Simulation summary

Experiment gives Mo1 O3 Sr1 (Pm-3m) a formation enthalpy of -306 kcal/mol (298 K). r2SCAN meta-GGA gives Mo1 O3 Sr1 (Pnma) a formation enthalpy of -2.64 eV/atom.

HSE06 hybrid DFT gives Cu2 Mg1 Se4 Sn1 (I-4) a calculated VBM–CBM gap of 0.97 eV.

r2SCAN+rVV10 gives Co2 In9 Na1 (P6/mmm) (remark: the magnetic order is undecided) a total magnetic moment per atom of 0.00 μB/atom.

r2SCAN+rVV10 predicts that the (102) surface of BaAg6Sn2 (P4/mmm) has a surface formation energy of 0.92 J m⁻².